Computed values

We ran GGA-PBEsol on NaSb [Fd-3m] and found that its theoretical electronic band gap is 0.00 eV. Measurements on NaSb (P21/c) find a band gap of 0.82 eV.